Computed values

the reaction CH3CHCHC* → CH3CCHC* + H* on Al/Cu-terminated θ-CuAl2(101)
functional: RPBE//rev-vdW-DF2
remark: the surface itself rearranges
intrinsic activation energy of the surface step, from the adsorbed reactant: 1.20 eV

carbon substituting for oxygen near the interface of amorphous HfO2 on amorphous InGa3Zn2O8, z = 0.1 Å into amorphous HfO2, with z = 0 at interface 1
functional: HISS
remark: one site in one model; a metastable level in HSE06; includes a wider rearrangement of the stack; its depth differs with its charge; the same calculation in HSE06 missed its lab check
+3/+2 CTL referenced to the VBM of amorphous InGa3Zn2O8: 3.08 eV

slab of Si0.5Ge0.5(100) with OH and H bonded to the Si and Ge atoms of each dimer, respectively, on alternating sides of the row, etch step (*Ge)2(*GeH)Si(OH) + HF(g) + HF(g) → (*Ge)2(*GeH)SiF + HF(g) + H2O(g) (HF replacing OH, with a second HF as the proton's relay), Si center, neighbors before reaction O (1.66 Å), Ge (2.39 Å), Ge (2.39 Å) and Ge (2.46 Å), scission of the 1.66 Å bond, 1.22 nm² cell
functional: rev-vdW-DF2//r2SCAN+rVV10
remark: r2SCAN+rVV10 missed its lab check on barriers; one random arrangement of the alloy
activation energy Ea with respect to the adsorbed reactant state: 0.93 eV
overall barrier height (greatest energy of any state above any preceding one, desorption steps included): 0.99 eV

gaseous WCl2Br, name: bromodichlorotungsten
functional: binary-encounter-Bethe (BEB) theory on G0W0 levels//ωB97X-D3(BJ)
remark: not checked against measurements
k_ion (Maxwellian electrons, kBT = 2 eV): 5.8e-16 m³/s
k_ion (Maxwellian electrons, kBT = 3 eV): 4.4e-15 m³/s
k_ion (Maxwellian electrons, kBT = 5 eV): 2.7e-14 m³/s
k_ion (Maxwellian electrons, kBT = 10 eV): 1.3e-13 m³/s

gaseous MgMe(OH), name: hydroxo(methyl)magnesium
functional: binary-encounter-Bethe (BEB) theory on Hartree-Fock orbitals with an ωB97M-V threshold
remark: this method missed its lab check
peak total electron-impact ionisation cross-section: 7.64 Å²

α-Al2O3, complex of a lanthanum substitutional on aluminum and an oxygen self-interstitial (La_Al–O_i), charge 0, C1 symmetry, local vibrational mode: the highest of 2, mainly a stretch of O-O
functional: RPBE at r2SCAN's lattice
remark: its lab check passed, but had no case like this
harm. freq.: 1037 cm-1

dissociation of adsorbed Si2H6 into adsorbed SiH3SiH2 and H on I-covered, Si-terminated tetragonal MoSi2(112) (5.6 I nm⁻²), surface cell area 1.24 nm²
functional: harmonic transition-state theory on optB88-vdW//rev-vdW-DF2
remark: the same calculation in rev-vdW-DF2 missed its lab check on clean surfaces' barriers; the barrier may be far too high, as the path may not begin at the reactant's lowest pose; the surface itself rearranges; the layer rearranges into a higher form than its reference, and a lower one may exist; the search may have missed a lower arrangement of the layer
log10 of the reactive uptake coefficient at 300 °C, excluding site blocking by the layer: -8.6

gas-phase protolysis Ti(N(CH3)2)2Cl2 + N2H4 → Ti(N(CH3)2)(NH2NH)Cl2 + HN(CH3)2
functional: PW6B95-D3(BJ)//ωB97X-D3(BJ)
remark: the same calculation in ωB97M-V missed its lab check on activation energies
enthalpy barrier at 298 K with respect to the free reactants on the singlet potential energy surface: 19.7 kJ mol⁻¹

outward H diffusion at Al3Ti(110) (Al-terminated), outward hop (≤2.15 Å deep → surface) of the weakest-bound H from a 10.0 nm⁻² layer (7 per cell), most stable site to most stable site, other adatoms kept on the surface, no tunneling correction
functional: r2SCAN+rVV10 + harmonic transition-state theory on rescaled rev-vdW-DF2 geometries and vibrations
remark: not checked against measurements
log10 of the rate coefficient in 1/s at 200 °C: 11.6
log10 of the rate coefficient in 1/s at 300 °C: 11.8
log10 of the rate coefficient in 1/s at 400 °C: 12.0

reaction SiH3CH3* → SiH2CH3* + H* on Si-terminated NbSi2(10-12) precovered with 7.8 CH3O per nm², surface cell area 1.53 nm²
functional: RPBE//rev-vdW-DF2
remark: the surface itself rearranges; an adsorbed state may be short-lived; the layer rearranges into a higher form than its reference, and a lower one may exist; the barrier may be far too high, as the top wasn't joined to the reactant; no saddle, as the path falls straight to the products; the reactant is unbound in this method, so this means little
barrier along the proposed path, relative to the adsorbed reactant: 2.13 eV

Al2SbAs in P-4m2, Sn on Sb's site, an ordered alloy
functional: r2SCAN+rVV10 with HSE06 band edges
remark: spin-orbit coupling matters here, and is left out; this method missed its lab check
(0/-) acceptor level above the valence band: 0.63 eV
(0/-) acceptor level below the conduction band: 0.71 eV

aqueous cleavage of the Si-O bond of Si(SiH3)3-OH (a cluster model of silicon) by acid hydrolysis with H3O⁺, plus 3 explicit H2O, etchant conc. 1 M, proceeding associatively
functional: ωB97M-V/SMD//B3LYP-D4
remark: this method missed its lab check; the change with temperature is unreliable; rough, as its top isn't a saddle; probably too high, as the hydronium must stay beside the bond
maximum Gibbs energy rise from the reactants or any minimum to a later transition state at 80 °C: 81.3 kJ mol⁻¹
log10 of the pseudo-first-order Eyring rate constant per bond in s⁻¹ at 80 °C and 1 mol/L etchant: 0.8
maximum Gibbs energy rise from the reactants or any minimum to a later transition state at 160 °C: 97.2 kJ mol⁻¹
log10 of the pseudo-first-order Eyring rate constant per bond in s⁻¹ at 160 °C and 1 mol/L etchant: 1.2

initially bare Rh(100), after adsorbing 10.5 H per nm², reaction H(g) → H(surface), 1.15 nm² cell
functional: r2SCAN+rVV10
remark: this method missed its lab check; its electronic state is in doubt; r2SCAN+rVV10's magnetism here may be an artefact
integral reaction energy at this coverage, averaged from zero coverage: -2.96 eV

amorphous InGaZnO4 with 6.9 OH per nm², band of the rock of CH3 bonded to Al (the lower in wavenumber of 2 such; 2 modes per cell) at the reacting site after the step O-H* + AlMe3 → O-AlMe2* + CH4, 1.2 nm² cell
functional: DFT (PBEsol)
remark: not checked against measurements; one small patch, and a learned potential made the glass; the product may have lower forms; rough, from few k-points
absolute IR intensity A per cell (E ∥ surface, both directions summed): 7.5 km/mol

O-deficient site (V_O) with 2 Cl added, close to the a-SiO2/a-InGaZnO4 interface, z = 1.3 Å into amorphous InGaZnO4, with z = 0 at interface 1
functional: TASK
remark: one site in one model; the glass itself may hold the carrier; includes a wider rearrangement of the stack; its depth differs with its charge; the same calculation in HSE06 missed its lab check
+2/0 CTL referenced to the VBM of amorphous InGaZnO4: 0.69 eV

amorphous In-Ga-Zn oxide (In:Ga:Zn = 1:4:1), Ga atom (bonded to 4 O; 2.91 Å from the defect) at interstitial H (charge -1; as H on metal; nearest metals Zn at 1.6 Å, Ga at 1.8 Å, Ga at 2.4 Å, Ga at 2.8 Å and Ga at 2.9 Å)
functional: LAK on r2SCAN geometries
remark: such values missed their lab check; a learned potential made the glass; usually not the lowest form at this charge; includes a lasting rearrangement of the glass
nuclear quadrupole coupling constant C_Q of ⁷¹Ga: -13.3 MHz

gaseous SiF3(SMe), name: trifluoro(methanethiolato)silane
functional: G0W0@ωB97X-D3(BJ)//ωB97X-D3(BJ)
remark: not checked against measurements
ionization energy of occupied level 11, counted from the highest, degenerate levels grouped: 21.8 eV
ionization energy of occupied level 12, counted from the highest, degenerate levels grouped: 25.0 eV
ionization energy of occupied level 13, counted from the highest, degenerate levels grouped: 37.8 eV
ionization energy of occupied level 14, counted from the highest, degenerate levels grouped: 38.6 eV

In-Ga-Zn oxide (amorphous, 3:1:1 metal atomic ratio), O atom (bonded to 1 In and 2 Zn; 3.44 Å from the defect) at interstitial H (charge -1; as a hydroxyl; nearest metals Ga at 2.6 Å, Ga at 2.7 Å, In at 2.7 Å, In at 2.8 Å and In at 3.2 Å)
functional: r2SCAN meta-GGA
remark: not checked against measurements; a learned potential made the glass; metals trap two of the electrons, and in HSE06 such forms are almost never as stable as charge +1; without the cell's charged background, about 0.2 eV higher per unit of positive charge; with the core hole its sign may differ
O 1s XPS binding energy shift (initial-state approximation) referenced to the mean of all O sites in the defect-free film: -0.57 eV
defect-induced initial-state shift in the O 1s binding energy of the same atom: 0.04 eV

non-crystalline In-Zn oxide of metal composition In:Zn = 2:1, Zn atom (bonded to 4 O; 3.98 Å from the defect) at an O vacancy with one H 3.3 Å away (charge -1; as H on metal; the missing O was bonded to 3 In and 1 Zn; the metals nearest to the vacant site are In at 1.8 Å, In at 1.9 Å, In at 2.0 Å, In at 3.4 Å and In at 3.5 Å)
functional: r2SCAN meta-GGA
remark: such values missed their lab check; a learned potential made the glass; metals trap two of the electrons, and in HSE06 such forms are almost never as stable as charge +1
nuclear quadrupole coupling constant C_Q of ⁶⁷Zn: 21.7 MHz
electric-field-gradient (EFG) asymmetry η: 0.48

cluster of 5 Bi atoms on the clean β-Mo2N(001) surface, putative global minimum, unreacted with the surface
functional: RPBE
remark: the same calculation in r2SCAN+rVV10 missed its lab check; a much lower form may have been missed
binding energy per atom relative to isolated adatoms (positive = bound): -0.38 eV
average binding energy per atom of the supported cluster, free-atom reference (positive = bound): 3.01 eV
E_frag (3 + 2 atoms, fragments adsorbed): 0.54 eV

pre-reaction complex of the gas-phase protolysis RuCl4 + HN(CH3)2 → Ru(N(CH3)2)Cl3 + HCl, spin-zero state
functional: ωB97X-D3(BJ)
remark: spin-contaminated
Hirshfeld partial charge summed over the first reactant's atoms: -0.20 e
unsigned net spin population on reactant 1's atoms: 0.00

MgCl2(10-14) surface, ligand transfer Cl* + Hdmae → dmae* + HCl (dmae = 2-dimethylaminoethoxide), which hands dmae to a top Mg atom (originally bonded to 5 Cl), 1.56 nm² surface cell
functional: ωB97M-V//r2SCAN+rVV10
remark: not checked against measurements; the product has a lower form
net reaction energy including product desorption, relative to the separated reactants: -0.45 eV
product desorption energy: 0.32 eV

monoclinic HfO2 in P21/c, Nb on Hf's site next to Sr on Hf's site, charge -2, spin 1/2, about C1 symmetry, nucleus: Hf with 7 O at 2.07 to 2.26 Å, 3.43 Å from the atom with the most spin
functional: PBEsol on HSE06 geometries
Voronoi spin population of the atom: 0.013 electrons

non-crystalline In-Ga oxide of metal composition In:Ga = 3:1, In atom (bonded to 6 O; 3.67 Å from the defect) at an O vacancy with one H 3.6 Å away (charge -1; as H on metal; the missing O was bonded to 3 In and 1 Ga; the metals nearest to the vacant site are Ga at 1.3 Å, In at 1.7 Å, In at 2.6 Å, In at 2.6 Å and In at 3.7 Å)
functional: LAK on r2SCAN geometries
remark: such values missed their lab check, which had only other elements; a learned potential made the glass; metals trap two of the electrons, and in HSE06 such forms are almost never as stable as charge +1; the sign means little, as η is near 1
¹¹⁵In quadrupole coupling C_Q (eQV_zz/h): 151 MHz